First-principles data

| crystal | symmetry | case | theory | remark | defect formation enthalpy ΔH_f [eV] |
|---|---|---|---|---|---|
| rhombohedral MgNZr2 | #160 | neutral oxygen interstitial, 28-atom simulation cell, with respect to the elemental phases | vdW-DF | doubtful: it includes the strain energy of another functional's geometry | -5.0 |